DFT results

Formula, Symmetry, Case, Theory, Remark, Result
Cu4 P2 Sc1, R-3m, "(11-20) facet, 3.9 Å film", HSE06, -, work function 4.3 eV
Cu2 Gd3 O8 Y1, Amm2, -, r2SCAN, -, E_f -2.9 eV per atom
As1 Cu3 Se4, I-42m, -, HISS, -, average DOS within approximately ±0.4 eV of the Fermi level 0.006 states/eV per atom
Ga1 Zn2, I4/mmm, "Ge_Ga center, 1 in 9", PBEsol, doubtful, ΔE_sub 0.5 eV
Fe1 Ir1 Si2 Y1, I-4m2, -, PBEsol+DMFT, -, maximum long-time d-shell magnetic moment in the paramagnetic phase 0.229 μ_B; largest instantaneous d-shell magnetic moment 1.692 μ_B; mass enhancement m*/m 1.236
Pd4 Se1, Fdd2, -, PET-OMAD-S (machine-learned potential), -, E_f -0.1 eV per atom
Ag6 Ca3 Si2 Sn4, C2/m, -, PBEsol, -, volume per atom 22 Å³ per atom
Ca3 P3 S1 Te2 Y3, Cm, -, MACE-MPA-0 (machine-learned potential), -, K0 54 GPa
Co1 Ga3 Ti2, P63/mmc, "(10-10) facet, 8.7 Å film", r2SCAN+rVV10, -, net magnetic moment μ 0.5 μB/atom
Mo1 O3 Y1, Pnma, -, r2SCAN, not the ground state, volume per atom 12 Å³ per atom
B2 Fe5, Cmmm, "(100) facet, 5.8 Å film", r2SCAN, -, work function 4.2 eV
I3 Ru1, P-31m, "two-dimensional structure, 1 layer", r2SCAN+D3(BJ), -, cleavage energy 0.2 J/m²
Mg2 S1 Se1, I-42d, "(110) facet, 8.2 Å film", PET-MAD-S 1.6 (machine-learned potential), -, surface energy 0.6 J/m²
Sc3Pt2Al, Immm, -, vdW-DF3-opt1, -, theoretical band gap Eg 0.0 eV
Bi2 Sr3, R-3c, "(10-11) facet, 10.4 Å film", PBEsol+D3(BJ), doubtful: it includes the strain energy of another functional's geometry, surface energy 0.6 J/m²
Hf1 Mo1 Zn1 Zr1, F-43m, "(110) facet, 9.3 Å film", HSEsol+SOC, -, work function 4.3 eV